Computed values

According to r2SCAN+D3(BJ), a sheet of Hf3PtS4Te4 (P2/m) (2 layers) has an average nearest-neighbor distance of 2.624 Å, a geometric thickness (center to center of the outermost atoms) of 10.29 Å and a mean spacing of neighbouring layers of 6.638 Å.